Simulation summary

## chlorine incorporated in place of oxygen in the amorphous Ga₂O₃ network, averaged over sites
DD-PBE0 results
remark: a learned potential made the glass; not checked against measurements
reaction energy for filling the oxygen vacancy with ½Cl₂ (charge state 0 → +1, Fermi level at the CBM, negative if favorable): 0.12 eV
reaction energy for filling the oxygen vacancy with ½Cl₂ (charge state +2 → +1, Fermi level at the CBM, negative if favorable): -2.85 eV

## 3C-SiC (F4̄3m, #216), Ba-for-C substitution (BaC), q = +4, defect density 1×10²⁰ cm⁻³, without phonon-carrier scattering
r²SCAN + T-matrix and Boltzmann transport results
remark: this method missed its lab check on dopants that give free carriers; the defect's scattering is probably a little low
lattice thermal conductivity at 300 K with defect scattering from force-constant changes only: 212 W/m·K

## production of NH₂⁻ plus ZnCl by dissociative attachment of a free electron to vapor-phase ZnCl(NH₂)
PBE0-D3(BJ)//ωB97X-D3(BJ) results
remark: not checked against measurements
thermodynamic threshold energy at 0 K: 2.82 eV

## cubic SiGe (F4̄3m, #216), Si knock-on, 144-atom simulation box at 0 K, individual trajectory at recoil energy 10.9 eV, 4 bonded Ge neighbours, impulse along [0.34 0.92 -1] at 49° to the direction towards one of them, Si atom 3.8 Å forward along the recoil axis and 1.0 Å off it
r²SCAN molecular dynamics results
displacement of the primary knock-on atom from its lattice site at 3.92 fs: 0.34 angstrom
displacement of the primary knock-on atom from its lattice site at 5.26 fs: 0.45 angstrom
displacement of the primary knock-on atom from its lattice site at 8.03 fs: 0.67 angstrom
displacement of the primary knock-on atom from its lattice site at 10.97 fs: 0.89 angstrom
displacement of the primary knock-on atom from its lattice site at 17.36 fs: 1.33 angstrom
displacement of the primary knock-on atom from its lattice site at 25.86 fs: 1.86 angstrom